Calculated properties

W_Al at the RuAl(110)/α-quartz SiO2(0001) coincidence interface with O-terminated SiO2, solute at the most compressed of the Al sites, 1.26 nm² of interface per solute, matching 10:6 surface unit cells, rotated 0°, SiO2 at 1.1% and -1% strain; r²SCAN (remark: not checked against measurements; an idealized interface, with no sites tried inside the SiO2; the partner has distorted; may not be fully relaxed; the host has moments that may be an artifact; the interface was relaxed in a higher electronic state); E_seg vs. substitutional solute in bulk RuAl (E_seg < 0: segregation favored) 1.63 eV